DFT results

compound	functional	hole barrier from the first layer into the second [eV]	calculated first layer's gap [eV]	calculated second layer's gap [eV]
Al0.5625Ga0.4375As0.4375Sb0.5625/Hg0.25Mg0.75S0.875Te0.125 heterostructure, coherently strained to (110)-oriented InP	HSE06 with spin–orbit coupling	1.44	1.41	2.18